Calculated properties

crystal, space group, system, method, result
Sn6GaIn8, "R-3, #148", "Mg_In (13-fold site), substituted fraction x = 1/16", DFT (r2SCAN), density of states N(E) averaged over approximately EF ± 0.4 eV 0.450 states/eV per atom
Ga4InZn3Ca2, "C222, #21", "Zr_Ca, substituted fraction x = 1/6", DFT (PBEsol), density of states N(E) averaged over approximately EF ± 0.4 eV 0.278 states/eV per atom
(100)-oriented AgCeAs2 surface, "P4/nmm, #129", 6.1 Å thick film, DFT (PBEsol), vacuum work function 3.94 eV
Fe3Ni, I4/mmm, "Au substituting for Fe (site 1 of 2), 1 in 27", PBEsol+DMFT, largest paramagnetic-state d-shell local moment at long times 1.738 Bohr magnetons; max. instantaneous d moment 2.352 Bohr magnetons